First-principles data

formula; space group; case; measured; theory; remark; result
CuSc4Zr; P4/mmm; neutral O at an interstitial site (O_i), 24 atoms per supercell, pure elements as reference; -; LDA; doubtful: it includes the strain energy of another functional's geometry; formation energy -6.7 eV
Al2As3B3Sb2; Imm2; (010) slab, film thickness 5.6 Å; -; rev-vdW-DF2; doubtful: the cells may differ in a second way, such as a distortion that only some of them made, so their differences needn't come from the stated change; density of states within about 0.2 eV of the Fermi level 0.320 states/eV per atom
CdRbSe2Tl; C2/m; -; -; HSE06; -; "calculated widest gap near the Fermi level 2.266 eV; calculated gap between filled and empty levels 2.266 eV"
half-Heusler NiSbTm; -; (110) slab, film thickness 4.4 Å; -; PBEsol; -; work function 3.1 eV
MAX-phase GaNTi2; -; In on the Ga site (InGa), 1/8 substitution; -; PBEsol; -; density of states within about 0.4 eV of the Fermi level 0.439 states/eV per atom
C3Mo4; R3m; -; -; PBEsol; -; volume 11 Å³ per atom
Al2GaInP3Sb; Amm2; -; -; vdW-DF3-opt1; -; "hole mass (harmonic mean over directions) 0.180 m_e; energy of mixing from In3GaP3Sb and Al3GaP3Sb in the Amm2 structure -8.185 meV/atom"
Cr2Mg2O7; -; film with its surfaces parallel to the (110) planes, with a thickness of about 15 Å, orientation given in the ordered crystal's own axes; -; PBEsol; -; "lattice constant a 4.917 Å; lattice constant b 5.331 Å; mean distance to the nearest neighbour 1.749 Å; height between the outermost atoms 14.16 Å"
Mo2Ru3Si3Ge2; P2/m; neutral Ge-on-Si antisite (next to 2 Ge, 4 Mo, 4 Ru and 4 Si), 30-atom cell, from the pure elements; -; r²SCAN; -; formation energy 0.7 eV
Pd2AuSe3; P-3m1; Sb substituting for Au, 1 in 6; -; HISS; -; density of states within about 0.4 eV of the Fermi level 0.123 states/eV per atom
BaSrIn; -; (110) film, about 14 Å thick; -; WC; -; calculated band gap 0.0 eV
InMgRhZr; F-43m; -; -; LDA+SOC; -; formation energy -0.5 eV per atom
Zr2Zn3Al3; Pmmm; Sc substituting for Zr, 1 in 8; -; r2SCAN+SOC; doubtful: it includes the strain energy of another functional's geometry; substitution energy 0.2 eV
Hg2MgSSe2; Cmc2_1; -; -; PET-OMAD-S (machine-learned potential); -; "shear modulus (Hill average) 13.45 GPa; Young's modulus (Hill average) 37.08 GPa; Poisson's ratio (Hill average) 0.379; longitudinal speed of sound in a polycrystal 3.277 km/s; transverse speed of sound in a polycrystal 1.448 km/s; elastic Debye temperature 163.1 K"
Ti2ZnN; P63/mmc; -; -; PBEsol; -; volume 13 Å³ per atom
Fe5MnPdPt; Amm2; Ag on the Pd site (AgPd), 1/4 substitution; -; r²SCAN; -; "lattice constant a 3.027 Å; lattice constant b 8.436 Å; lattice constant c 8.339 Å; mean distance from the doped site to its 14 nearest neighbours 2.769 Å; change in volume per atom 0.502 %"
P4N3Cl11; R3; -; -; PBEsol; -; "calculated widest gap near the Fermi level 2.965 eV; calculated gap between filled and empty levels 2.965 eV"
Sc3Y4; I4/mmm; -; -; optPBE-vdW; doubtful: it includes the strain energy of another functional's geometry; formation energy 0.1 eV per atom
Cd5MgTe7Zn; R3m; neutral vacant Te site (VTe) (site 6 of 7), 42 atoms per supercell, pure elements as reference; -; r²SCAN; -; formation energy 2.9 eV
C3SiV4; P6_3/mmc; Ta on the vanadium site (Ta_V) (6-fold site), 4.17% Ta substitution; -; HSE06; -; density of states within about 0.4 eV of the Fermi level 0.450 states/eV per atom
O5SnW; C2; In on the Sn site (InSn), 1/4 substitution; -; r²SCAN; -; "lattice constant a 12.84 Å; lattice constant b 4.858 Å; lattice constant c 5.565 Å; mean distance from the doped site to its 6 nearest neighbours 2.147 Å; change in volume per atom 1.349 %"
CaAl2O4; P21/m; Pb substituting for Ca, 1 in 4; -; HSE06; -; "calculated widest gap near the Fermi level 5.208 eV; calculated gap between filled and empty levels 5.208 eV"
Au4Cu; I4/mmm; (101) slab, film thickness 11.3 Å; Cu0.2Au0.8 (alloy): mean surface energy 1.14 J/m² (1123 K); SOGGA; doubtful: it includes the strain energy of another functional's geometry; surface energy 1.5 J/m²
AuSbSn2; R-3m; (10-10) slab, film thickness 6.1 Å; -; HSE06; -; work function 4.3 eV